Computed values

Calculations on monoclinic H4MnO2Br2 (#12) (ε = +3% along [010], all other strain components zero) with PBEsol (remark: not the ground state) yield a net magnetic moment μ of 0.56 μB/atom.

Calculations on tetragonal MnAuF4 (#140) with r²SCAN yield a net magnetic moment μ of 0.67 μB/atom.

With PBE, we obtain for MnFe2Pt (Pmm2) a net magnetic moment μ of 2.30 μB/atom.

Calculations on cubic SnCoCuAg (#216) (at 2.5 GPa) with r²SCAN (remark: doubtful) yield a net magnetic moment μ of 0.40 μB/atom.

With LDA (VWN), we obtain for tetragonal CoFeMn2 (#123) (+2% [001] uniaxial strain) a net magnetic moment μ of 1.71 μB/atom.

Calculations on VMnNiGe (F-43m) (at 16 GPa) with PBE yield a net magnetic moment μ of 0.44 μB/atom.

With r²SCAN, we obtain for tetragonal MnCaSi (#129) (+0.75% [001] uniaxial strain) a net magnetic moment μ of 0.81 μB/atom.

Calculations on SrLaFeTiO6 (F-43m) (+1.5% uniaxial strain along [111], other dimensions held) with LAK yield a net magnetic moment μ of 0.25 μB/atom.